Simulation summary

Mg2La3In [P4/mmm, #123] by r2SCAN+SOC → density of states within about 0.2 eV of the Fermi level 1.139 states/eV per atom
LaTi2Ga4 [I4/mmm, #139], (100) surface, t_film = 10.3 Å by GGA-PBEsol → density of states within about 0.2 eV of the Fermi level 1.085 states/eV per atom
Ti3Nb3Ge2Si [P-62m, #189] by GGA-PBEsol → density of states within about 0.2 eV of the Fermi level 0.774 states/eV per atom, shear modulus (Hill average) 89.23 GPa, Young's modulus (Hill average) 228.9 GPa, elastic constant C11 289.0 GPa, elastic constant C12 118.0 GPa, elastic constant C13 128.7 GPa
LaY2Cu [P4/mmm, #123], (110) surface, t_film = 4.9 Å by GGA-PBEsol → density of states within about 0.2 eV of the Fermi level 1.108 states/eV per atom